Calculated properties

With r2SCAN+rVV10, we obtain for a-(In2O3)0.456(HfO2)0.4(Al2O3)0.144 (remark: a learned potential made the glass) a mean Born charge (Al) of 2.83 e, a mean Born charge (Hf) of 4.79 e, a mean Born charge (In) of 3.28 e and a mean Born charge (O) of -2.19 e. With r2SCAN+rVV10, we obtain for a-Ge49S51 (at.%) (remark: a learned potential made the glass) a mean Born charge (Ge) of 2.22 e and a mean Born charge (S) of -2.14 e. With r2SCAN+rVV10, we obtain for a-Ge15As34Se51 (at.%) (remark: a learned potential made the glass) a mean Born charge (As) of 0.89 e, a mean Born charge (Ge) of 2.35 e and a mean Born charge (Se) of -1.29 e. Calculations on a-(Ta2O5)0.442(HfO2)0.45(Al2O3)0.109 with r2SCAN+rVV10 (remark: a learned potential made the glass) yield a mean Born charge (Al) of 3.25 e, a mean Born charge (Hf) of 5.20 e, a mean Born charge (O) of -2.37 e and a mean Born charge (Ta) of 5.77 e. With r2SCAN+rVV10, we obtain for a-(SiO2)0.78(MgO)0.22 (remark: a learned potential made the glass) a mean Born charge (Mg) of 1.97 e, a mean Born charge (O) of -1.61 e and a mean Born charge (Si) of 3.13 e. Calculations on a-(SiO2)0.94(ZnO)0.06 with r2SCAN+rVV10 (remark: a learned potential made the glass; the cells have voids) yield a mean Born charge (O) of -1.60 e, a mean Born charge (Si) of 3.19 e and a mean Born charge (Zn) of 1.77 e. Calculations on amorphous Si50Al40Ti10 oxide with r2SCAN+rVV10 (remark: a learned potential made the glass) yield a mean Born charge (Al) of 2.84 e, a mean Born charge (O) of -1.76 e, a mean Born charge (Si) of 3.26 e and a mean Born charge (Ti) of 3.87 e. With r2SCAN+rVV10, we obtain for amorphous 70.5SiO2·10.4CaO·13.2Na2O·5.9MgO (remark: a learned potential made the glass) a mean Born charge (Ca) of 2.28 e, a mean Born charge (Mg) of 1.95 e, a mean Born charge (Na) of 1.08 e, a mean Born charge (O) of -1.64 e and a mean Born charge (Si) of 3.07 e. Calculations on a-(HfO2)0.612(Al2O3)0.25(ZnO)0.137 with r2SCAN+rVV10 (remark: a learned potential made the glass) yield a mean Born charge (Al) of 2.95 e, a mean Born charge (Hf) of 4.75 e, a mean Born charge (O) of -2.22 e and a mean Born charge (Zn) of 2.17 e. Calculations on amorphous Hf0.41Zr0.32Al0.27O1.86 with r2SCAN+rVV10 (remark: a learned potential made the glass) yield a mean Born charge (Al) of 3.04 e, a mean Born charge (Hf) of 4.94 e, a mean Born charge (O) of -2.38 e and a mean Born charge (Zr) of 5.00 e. With r2SCAN+rVV10, we obtain for a-Te70Si30 (remark: a learned potential made the glass) a mean Born charge (Si) of 1.67 e and a mean Born charge (Te) of -0.72 e. With r2SCAN+rVV10, we obtain for a-(ZnO)0.56(MgO)0.297(Al2O3)0.103(Ga2O3)0.04 (remark: a learned potential made the glass) a mean Born charge (Al) of 2.68 e, a mean Born charge (Ga) of 2.75 e, a mean Born charge (Mg) of 1.99 e, a mean Born charge (O) of -1.94 e and a mean Born charge (Zn) of 2.02 e. Calculations on amorphous Ti88Zr12 oxide with r2SCAN+rVV10 (remark: a learned potential made the glass) yield a mean Born charge (O) of -2.68 e, a mean Born charge (Ti) of 5.32 e and a mean Born charge (Zr) of 5.67 e. With r2SCAN+rVV10, we obtain for a-Si0.72Ba0.19Mg0.09O0.54N0.78 (remark: a learned potential made the glass) a mean Born charge (Ba) of 2.68 e, a mean Born charge (Mg) of 1.99 e, a mean Born charge (N) of -2.31 e, a mean Born charge (O) of -2.00 e and a mean Born charge (Si) of 3.06 e. With r2SCAN+rVV10, we obtain for a-(SiO2)0.726(K2O)0.191(P2O5)0.083 (remark: a learned potential made the glass) a mean Born charge (K) of 1.18 e, a mean Born charge (O) of -1.56 e, a mean Born charge (P) of 3.20 e and a mean Born charge (Si) of 3.09 e. Calculations on a-(ZnO)0.864(Ga2O3)0.136 with r2SCAN+rVV10 (remark: a learned potential made the glass) yield a mean Born charge (Ga) of 2.81 e, a mean Born charge (O) of -2.01 e and a mean Born charge (Zn) of 2.08 e. Calculations on a-Ga2O3–In2O3–ZnO (32.3 mol% Ga2O3, 25.2 mol% In2O3, 42.5 mol% ZnO) with r2SCAN+rVV10 (remark: a learned potential made the glass) yield a mean Born charge (Ga) of 2.88 e, a mean Born charge (In) of 3.20 e, a mean Born charge (O) of -2.03 e and a mean Born charge (Zn) of 2.11 e. With r2SCAN+rVV10, we obtain for a-Si92H8 (2.391 g/cm3) (remark: a learned potential made the glass) a mean Born charge (H) of -0.73 e and a mean Born charge (Si) of 0.06 e. Calculations on a-(SnO2)0.851(In2O3)0.064(WO3)0.085 with r2SCAN+rVV10 (remark: a learned potential made the glass) yield a mean Born charge (In) of 3.52 e, a mean Born charge (O) of -2.08 e, a mean Born charge (Sn) of 4.17 e and a mean Born charge (W) of 5.70 e. With r2SCAN+rVV10, we obtain for a-SnO2–In2O3–Ga2O3 (77.3 mol% SnO2, 17.8 mol% In2O3, 4.9 mol% Ga2O3) (remark: a learned potential made the glass) a mean Born charge (Ga) of 3.06 e, a mean Born charge (In) of 3.39 e, a mean Born charge (O) of -2.10 e and a mean Born charge (Sn) of 4.10 e. Calculations on a-Si46Te14S40 (at.%) with r2SCAN+rVV10 (remark: a learned potential made the glass) yield a mean Born charge (S) of -1.49 e, a mean Born charge (Si) of 1.51 e and a mean Born charge (Te) of -0.80 e. With r2SCAN+rVV10, we obtain for amorphous Ge38S62 (remark: a learned potential made the glass) a mean Born charge (Ge) of 2.42 e and a mean Born charge (S) of -1.48 e. Calculations on a-(SiO2)0.663(MgO)0.301(Al2O3)0.036 with r2SCAN+rVV10 (remark: a learned potential made the glass) yield a mean Born charge (Al) of 2.66 e, a mean Born charge (Mg) of 2.02 e, a mean Born charge (O) of -1.67 e and a mean Born charge (Si) of 3.15 e. With r2SCAN+rVV10, we obtain for a-(SnO2)0.71(ZrO2)0.29 (remark: a learned potential made the glass) a mean Born charge (O) of -2.21 e, a mean Born charge (Sn) of 4.18 e and a mean Born charge (Zr) of 5.03 e. With r2SCAN+rVV10, we obtain for a-SnO2–In2O3 (88.9 mol% SnO2, 11.1 mol% In2O3) (remark: a learned potential made the glass) a mean Born charge (In) of 3.40 e, a mean Born charge (O) of -2.08 e and a mean Born charge (Sn) of 4.08 e. With r2SCAN+rVV10, we obtain for a-Al0.88Si0.12O1.21N0.23 (remark: a learned potential made the glass) a mean Born charge (Al) of 2.72 e, a mean Born charge (N) of -2.16 e, a mean Born charge (O) of -1.87 e and a mean Born charge (Si) of 3.16 e. Calculations on a-ZnO–In2O3–Ga2O3 (71 mol% ZnO, 15.5 mol% In2O3, 13.5 mol% Ga2O3) with r2SCAN+rVV10 (remark: a learned potential made the glass) yield a mean Born charge (Ga) of 2.84 e, a mean Born charge (In) of 3.17 e, a mean Born charge (O) of -2.05 e and a mean Born charge (Zn) of 2.11 e. Calculations on a-(HfO2)0.83(Ta2O5)0.17 with r2SCAN+rVV10 (remark: a learned potential made the glass) yield a mean Born charge (Hf) of 5.13 e, a mean Born charge (O) of -2.50 e and a mean Born charge (Ta) of 5.88 e. Calculations on amorphous W40Pb22Te38 oxide with r2SCAN+rVV10 (remark: a learned potential made the glass) yield a mean Born charge (O) of -2.07 e, a mean Born charge (Pb) of 3.47 e, a mean Born charge (Te) of 4.42 e and a mean Born charge (W) of 5.15 e. Calculations on a-(HfO2)0.947(La2O3)0.026(Ta2O5)0.026 with r2SCAN+rVV10 (remark: a learned potential made the glass) yield a mean Born charge (Hf) of 4.98 e, a mean Born charge (La) of 4.40 e, a mean Born charge (O) of -2.50 e and a mean Born charge (Ta) of 5.84 e. Calculations on a-Ge23Sb20Te19S38 (at.%) with r2SCAN+rVV10 (remark: a learned potential made the glass) yield a mean Born charge (Ge) of 2.38 e, a mean Born charge (S) of -2.10 e, a mean Born charge (Sb) of 2.75 e and a mean Born charge (Te) of -1.57 e. Calculations on a-(SnO2)0.602(SiO2)0.323(Al2O3)0.075 with r2SCAN+rVV10 (remark: a learned potential made the glass) yield a mean Born charge (Al) of 2.91 e, a mean Born charge (O) of -1.88 e, a mean Born charge (Si) of 3.40 e and a mean Born charge (Sn) of 3.94 e.